Computed values

When C₁₀H₄Cl₅NO₂S [#2] (-1% uniaxial strain parallel to [001]) is calculated with r2SCAN+D3(BJ), the theoretical Eg is 2.36 eV.